First-principles data

Calculations on Gd2Pd2Cd (P4/mbm) with r2SCAN yield a bulk modulus K of 85 GPa.
With r2SCAN, we obtain for L21 Ni2VAl a bulk modulus K of 201 GPa.
Calculations on Sr4Mg4HgCo3(PO4)8 (P1) with r2SCAN+U yield a bulk modulus K of 83 GPa.
With LDA, we obtain for Heusler Ni2ZrGa (Fm-3m) a bulk modulus K of 184 GPa.
With r2SCAN+rVV10, we obtain for HfTiN2 (R-3m) a bulk modulus K of 280 GPa.
Calculations on CaNiSi (P21/c) with r2SCAN yield a bulk modulus K of 59 GPa.
Calculations on PaHfTc2 (Fm-3m) with r2SCAN+rVV10 yield a bulk modulus K of 181 GPa.
Calculations on Sc6Pt5Ge (P2/m) with r2SCAN yield a bulk modulus K of 135 GPa.
With r2SCAN+rVV10, we obtain for Re3Ni (Pmmn) a bulk modulus K of 368 GPa.
Calculations on BaZn11 (I41/amd) with r2SCAN yield a bulk modulus K of 77 GPa.
With r2SCAN, we obtain for Y2RhZn (P21/m) a bulk modulus K of 78 GPa.
With r2SCAN, we obtain for Nd2OsSi2 (C2/m) a bulk modulus K of 90 GPa.
Calculations on Hf2GeC MAX phase with r2SCAN yield a bulk modulus K of 166 GPa.
With r2SCAN, we obtain for Cu2Ag (I4/mmm) a bulk modulus K of 133 GPa.
Calculations on Ca2CuO2Cl2 (I4/mmm) with r2SCAN yield a bulk modulus K of 57 GPa.
Calculations on CaFe31 (Fm-3m) with r2SCAN yield a bulk modulus K of 157 GPa.
With r2SCAN, we obtain for Cs3Sr2H7 (I4/mmm) a bulk modulus K of 17 GPa.
With r2SCAN+rVV10, we obtain for RbRh2Sb2 (I4/mmm) a bulk modulus K of 44 GPa.
Calculations on η2-CuAl (C2/m) with PBEsol yield a bulk modulus K of 126 GPa.
Calculations on LaSb3O9 (Cmcm) with r2SCAN+rVV10 yield a bulk modulus K of 154 GPa.
Calculations on CaPd2Ge2 (I4/mmm) with r2SCAN yield a bulk modulus K of 96 GPa.
With r2SCAN+U, we obtain for MnTi2O6 (P42/mnm) a bulk modulus K of 236 GPa.
Calculations on Ga2SiS (I-42d) with r2SCAN yield a bulk modulus K of 69 GPa.
Calculations on Ag16Hg7Ge8NbS32 (P1) with r2SCAN yield a bulk modulus K of 54 GPa.
Calculations on Hf4N5 (I4/m) with r2SCAN+rVV10 yield a bulk modulus K of 234 GPa.
With r2SCAN, we obtain for GaAlSb2 (P-4m2) a bulk modulus K of 55 GPa.
With r2SCAN, we obtain for TiTa2Nb2 (I4/mmm) a bulk modulus K of 158 GPa.
With r2SCAN+rVV10, we obtain for TeO2 (P212121) a bulk modulus K of 35 GPa. When TeO2 (tetragonal, P41212) is measured, the bulk modulus is 43.73 GPa (298 K, adiabatic, Hill average from single-crystal constants, ultrasonic pulse).
With r2SCAN+rVV10, we obtain for YMnSi (P4/nmm) a bulk modulus K of 88 GPa.
With r2SCAN, we obtain for Mo11NiSi24 (P1) a bulk modulus K of 210 GPa.
Calculations on Zn3MnFe8O16 (P-4m2) with r2SCAN+U yield a bulk modulus K of 181 GPa.
With r2SCAN+rVV10, we obtain for La2GeS (R-3m) a bulk modulus K of 66 GPa.